DFT results

amorphous Ga-Zn mixed oxide with a molar Ga-to-Zn ratio of 1:1, defect-free, quenched sample 5 by HSE06 ΔSCF on r2SCAN geometries (remark: such values missed their lab check; a learned potential made the glass) => avg. O 1s − Ga 2p BE separation shift (sample minus β-Ga<sub>2</sub>O<sub>3</sub> crystal) -0.14 eV, shift of the mean ΔBE (O 1s − Zn 2p) from its value in crystalline ZnO -0.13 eV